reaction Ti(CH3CH(CH3)O)2* + H* → Ti(CH3CH(CH3)O)* + CH3CH(CH3)OH* on N/Ti-terminated TiN(100) by rev-vdW-DF2 (remark: this method puts whole depositions too far uphill) -> reaction energy for separately adsorbed reactants and products 2.08 eV